bare AlN(10-10), band of the rock of CH3 bonded to Si (mixed with the rock of CH3 bonded to Al and Si; the 2nd highest in wavenumber of 3 such; 2 modes per cell) at the reacting site after the step SiMe3(NMe2) → SiMe3* + NMe2*, lateral cell size 0.9 nm²
functional: r2SCAN+rVV10
remark: the product may have lower forms
lower end of the band's harmonic frequency range: 827 cm-1
harmonic wavenumber of the highest mode in the band: 832 cm-1

Ge(100)-(2×1), with one OH and one H on each dimer, and every OH on the same side of the row, band of the torsion of CH3 bonded to C (mixed with the skeletal bend at N bonded to two C and Hf; 2 modes per cell) at the reacting site after the step O-H* + Hf(NEtMe)4 → O-Hf(NEtMe)3* + HNEtMe, 1.3 nm² cell
functional: r2SCAN+rVV10
remark: the product may have lower forms
lower end of the band's harmonic frequency range: 307 cm-1
harmonic wavenumber of the highest mode in the band: 334 cm-1